Formula & Case & Method & Remark & Mixing energy relative to isostructural Pt4SeS7 and Zr4SeS7 sheets [meV per atom] \\
\hline
Zr2Pt2SeS7 & sheet & GFN1-xTB (tight binding) & doubtful: the cell and its end members may not have kept one structure & -158.4 \\